Computed values

- SnGeSi2O8 (P1), B substituting for Si (site 2 of 2), 1 in 4: mBJ calculated E_LUMO − E_HOMO 3.146 eV
- tetragonal lanthanum oxychloride, As dopant on an O site, on 1 of 8 sublattice sites: DFT (PBE) substitution energy E_sub 8.63 eV
- Ta2O5 (Cmmm), (110) surface, 11.1 Å film: DFT (PBEsol) ionisation energy 6.55 eV
- β-ditantalum nitride(10-10), 13.7-Å-thick slab: CHGNet 0.3.0 (machine-learned potential) surface energy 1.62 J m⁻²